## post-perovskite MgGeO3 (Cmcm, orthorhombic), (010)-plane biaxial strain: -1%
vdW-DF-cx results
energy difference ΔE with respect to the unstrained lattice: 2.934 meV per atom
⟨σ_∥⟩ (tension positive): -4.662 GPa

## HgMg3Se3Te (P3m1), +2.4% biaxial strain in the (11-20) plane
PET-OMat-S+D3(BJ) (machine-learned potential) results
energy difference ΔE with respect to the unstrained lattice: 5.990 meV per atom
⟨σ_∥⟩ (tension positive): 1.454 GPa

## 3R-WS2 (R3m), +4.5% biaxial strain in the (0001) plane
r2SCAN+D3(BJ) results
energy difference ΔE with respect to the unstrained lattice: 64.56 meV per atom
⟨σ_∥⟩ (tension positive): 12.10 GPa

## CuNiO2 (C2/m), +1% biaxial strain in the (001) plane
PET-OMat-S (machine-learned potential) results
energy difference ΔE with respect to the unstrained lattice: 1.573 meV per atom
⟨σ_∥⟩ (tension positive): 2.524 GPa

## rhombohedral As2Te3, +1.6% equibiaxial strain in (0001), other strain components zero
r2SCAN+rVV10 results
energy difference ΔE with respect to the unstrained lattice: 5.018 meV per atom
⟨σ_∥⟩ (tension positive): 1.790 GPa

## cuprite Cu2O, +3% equibiaxial strain in (111), other strain components zero
PBEsol results
remark: doubtful: two programs disagree under PBEsol
energy difference ΔE with respect to the unstrained lattice: 16.69 meV per atom

## Cu2ZnSnSe3Te (Cm, monoclinic), (001)-plane biaxial strain: +2.4%
PET-MAD-S 1.6 (machine-learned potential) results
energy difference ΔE with respect to the unstrained lattice: 5.558 meV per atom
⟨σ_∥⟩ (tension positive): 1.459 GPa

## IrPt4 (I4/m, tetragonal), uniaxial strain ∥ [110]: -1%
MACE-MPA-0 (machine-learned potential) results
energy difference ΔE with respect to the unstrained lattice: 0.960 meV per atom
axial stress under uniaxial loading (tensile positive): -2.021 GPa

## In2Ga4PAs5 (Pmm2, orthorhombic), uniaxial strain ∥ [001]: -3.6%
PBEsol results
energy difference ΔE with respect to the unstrained lattice: 6.438 meV per atom
axial stress under uniaxial loading (tensile positive): -2.290 GPa

## c-BN, +0.75% [110]/[001] shear strain
LDA results
energy difference ΔE with respect to the unstrained lattice: 0.479 meV per atom
stress in shear: 3.560 GPa

## SiC (Cmmm, orthorhombic), +6.75% [010]/[100] shear strain
LDA results
energy difference ΔE with respect to the unstrained lattice: 2.878 meV per atom
stress in shear: 1.016 GPa

## AlSn3Cu2 (Fmm2, orthorhombic), uniaxial strain ∥ [010]: -3.6%
HSE06 results
energy difference ΔE with respect to the unstrained lattice: 6.800 meV per atom

## GeSi2 (P3m1, trigonal), uniaxial strain ∥ [0001]: +1.2%
r2SCAN results
energy difference ΔE with respect to the unstrained lattice: 1.643 meV per atom
axial stress under uniaxial loading (tensile positive): 2.183 GPa

## In5GaSe3S3 (P3m1), +0.75% biaxial strain in the (0001) plane
r2SCAN+D3(BJ) results
energy difference ΔE with respect to the unstrained lattice: 0.918 meV per atom
⟨σ_∥⟩ (tension positive): 0.714 GPa

## Cs2ZnF5 (P4/mmm, tetragonal), (001)-plane biaxial strain: +1%
MS-PBEl results
energy difference ΔE with respect to the unstrained lattice: 0.032 meV per atom
⟨σ_∥⟩ (tension positive): 0.239 GPa

## 2H-WSe2 (P63/mmc), +6.75% shear strain between [1-100] and [11-20]
rVV10 results
energy difference ΔE with respect to the unstrained lattice: 20.99 meV per atom
stress in shear: 4.633 GPa